DFT results

crystal & space group & system & theory & remark & result \\
\hline
bare monoclinic HfO2(-111) & - & reaction AlCl3 → AlCl2* + Cl* (dissociative adsorption), 1.31 nm² cell & RPBE//r2SCAN+rVV10 & r2SCAN+rVV10 missed its lab check on barriers; a higher saddle may lie on the way; the saddle covers only a later part of the step & ΔE‡ relative to the adsorbed reactants 0.68 eV; E$_{TS}$ relative to the separated reactants -1.36 eV \\
amorphous mixed oxide of indium, gallium and zinc in the atomic proportions 2:3:1 & - & In atom (neighbours O at 2.04, 2.07, 2.11 and 2.21 Å; H at 1.85 Å; nearest metal Ga at 3.16 Å; 1.85 Å from the defect) at an O vacancy holding two H (charge 0; as two H on metals; the missing O was bonded to 1 In and 2 Ga; nearest metals Ga at 2.0 Å, In at 2.1 Å, Ga at 2.5 Å, In at 3.0 Å and Ga at 3.4 Å) & LAK on r2SCAN geometries & such values missed their lab check, which had only other elements; a learned potential made the glass & C_Q (e²qQ/h) of ¹¹⁵In -211 MHz; EFG asymmetry parameter η 0.46 \\
aqueous AlCl2(H2O)-NHAl(OH)2(H2O) + HCl reaction (Al–N cleavage, AlN cluster model) & - & 3 further explicit waters, etchant at 1 mol/L, its parts already together, a path on which the metal first binds the new group & PBE0-D3(BJ)/SMD//B3LYP-D4 & this method missed its lab check; a structure keeps a stray imaginary mode; includes the metal's uptake of water; the metal may hold too few waters; forms with a further bridge, which can be much lower, were left out & free energy of the pre-reaction complex with respect to the isolated reactants at 25 °C -32.2 kJ/mol \\
Ga-Zn-O in the amorphous phase (Ga:Zn at. ratio 1:1) & - & Ga atom (neighbours O at 1.82, 1.82, 1.86 and 1.91 Å; nearest metal Zn at 3.08 Å; 4.43 Å from the defect) at an O vacancy (charge +1; the missing O was bonded to 2 Ga and 1 Zn; nearest metals Ga at 1.6 Å, Ga at 2.0 Å, Zn at 2.4 Å, Zn at 3.1 Å and Zn at 3.2 Å) & r2SCAN meta-GGA & a learned potential made the glass; this form is never the stable one in HSE06 & site-projected s spin magnetisation (PAW sphere) 0.002 electrons; n$_{p}$↑ − n$_{p}$↓ within the atomic PAW sphere 0.003 electrons; l = 2 spin population in the atom's PAW augmentation sphere 0.001 electrons \\
reaction TiF4* + Si* → TiF3* + SiF* on Si/Ti-terminated C54-TiSi2(131) (axes a < b < c) & - & - & optB88-vdW//rev-vdW-DF2 & the same calculation in rev-vdW-DF2 missed its lab check & transition-state energy relative to the separately adsorbed reactants 0.97 eV \\
indium gallium zinc oxide (ZnInGaO$_{4}$) & R3m, #160 & Y substituting for Ga, ordered host, 1×10²⁰ defects per cm³ in charge state 0 & HSE06 (partly with r2SCAN force constants) + T-matrix and Boltzmann transport & the same calculation in r2SCAN missed its lab check; the real, disordered material conducts heat much less well & mean phonon-defect scattering rate τ⁻¹ at 1.5 THz from the mass perturbation V$_{M}$ alone 0.041 ns⁻¹ \\
WO(CH$_{3}$)$_{2}$F$_{2}$ + Al(CH$_{3}$)$_{3}$ → WO(CH$_{3}$)$_{3}$F + Al(CH$_{3}$)$_{2}$F (gas-phase ligand exchange) & - & - & PBE0-D3(BJ)//ωB97X-D3(BJ) & not checked against measurements & heat of reaction ΔH at 298 K -52.1 kJ/mol \\
BaZrO3 & Pm-3m & cleavage on the (110) plane, cubic perovskite structure, a cut that shares one atomic plane's atoms between the two sides, with O outermost on both sides & r2SCAN+rVV10 on r2SCAN geometries & not checked against measurements & relaxed work of separation W$_{sep}$ in the 1×1 surface cell (both surfaces combined) 3.19 J/m2 \\
zinc-blende GaP & F-43m & Cd on Ga's site next to interstitial H, charge -1, spin 1/2, about C3v symmetry, nucleus: P with 3 Ga at 2.32 to 2.33 Å and 1 Cd at 2.50 Å, 5.6 Å from the atom with the most spin, mean of 3 alike & HSE06 hybrid DFT & this charge is never the stable one; the isotropic part lacks core polarization & isotropic ³¹P hyperfine coupling constant 48.9 MHz; anisotropic part of the ³¹P hyperfine tensor, (A∥ − a$_{iso}$)/2 4.10 MHz \\
In-Zn-O in the amorphous phase (In:Zn at. ratio 2:1) & - & In atom (bonded to 6 O; 3.28 Å from the defect) at an O vacancy holding two H (charge +2; as one H on metal and a hydroxyl; the missing O was bonded to 4 In; nearest metals In at 1.9 Å, In at 2.4 Å, In at 2.5 Å, In at 2.9 Å and Zn at 3.5 Å) & r2SCAN meta-GGA & such values missed their lab check, which had only other elements; a learned potential made the glass & C_Q (e²qQ/h) of ¹¹⁵In -337 MHz; EFG asymmetry parameter η 0.54 \\
the first intermediate in the aqueous cleavage of the Ge-O bond of GeF3-OSi(OH)3 (a cluster model of a silicate of Ge) by OH⁻ & - & 3 further explicit waters, etchant at 1 mol/L, associative path; at this point: adduct & B3LYP-D4/C-PCM & - & length of the Ge–O bond to the leaving group 1.750 Å \\
hydroxylated cubic bixbyite In$_{2}$O$_{3}$(111) (3.4 bridging OH/nm²) & - & F atom (in F5W; bonded to W; F-W 1.89 Å) of the adsorbed product of the step O-H* + WF6 → O-WF5* + HF, coverage = 0.56/nm2 & r2SCAN ΔSCF on r2SCAN+rVV10 geometries & not checked against measurements; the product may have lower forms; less sure, as electrons probably drifted into a level that the hole pulls down & F 1s core-electron binding energy shift (ΔCEBE) relative to F bound to W in an isolated WF$_{6}$ molecule -3.80 eV; final-state component ΔE$_{final}$ of the F 1s shift from F bonded to W in WF$_{6}$ gas -1.16 eV \\
regular Si-Si bond with added F near the interface of SiO$_{2}$ on relaxed Si$_{0.25}$Ge$_{0.75}$(001) & - & within Si$_{0.25}$Ge$_{0.75}$, 0.7 Å from interface no. 2 & HSE06 hybrid DFT & one site in one model & integrated spin density in charge state 0 1 Bohr magnetons; minimum bond length at the F atom (F–Si bond), charge state 0 1.623 Å; IAO charge of the F atom, charge state 0 -0.55 e; Hirshfeld spin moment of the Si atom carrying the most spin, charge state 0 0.50 Bohr magnetons \\
amorphous form of Ga$_{2}$O$_{3}$ & - & Ga atom (bonded to 4 O; 3.95 Å from the defect) at interstitial H (charge -1; as H on metal; nearest metals Ga at 1.6 Å, Ga at 2.3 Å, Ga at 3.0 Å, Ga at 3.1 Å and Ga at 3.2 Å) & r2SCAN meta-GGA & such values missed their lab check; a learned potential made the glass; usually not the lowest form at this charge & C_Q(⁷¹Ga) -19.7 MHz; EFG asymmetry parameter η 0.83 \\
CCCHC(O)CO_ads on rhodium (100) & - & - & RPBE//rev-vdW-DF2 & the same calculation in rev-vdW-DF2 missed its lab check & formation energy relative to CH$_{4}$(g), H$_{2}$O(g) and H$_{2}$(g) 8.49 eV \\
reaction AlH3(N(CH3)3)* → AlH3* + N(CH3)3* on Al/Rh-terminated RhAl(110) precovered with 15.8 Rh per nm² & - & A = 1.01 nm² & harmonic transition-state theory on rev-vdW-DF2 & this method missed its lab check on clean surfaces' barriers; an adsorbed state may be short-lived; it may split as it lands; only an estimate, as no saddle converged; may be too fast, as any rise to the separated fragments isn't counted & log10 of the forward rate coefficient in s⁻¹ at 200 °C -4.8; log10 of the forward rate coefficient in s⁻¹ at 300 °C -1.6; log10 of the forward rate coefficient in s⁻¹ at 400 °C 0.6 \\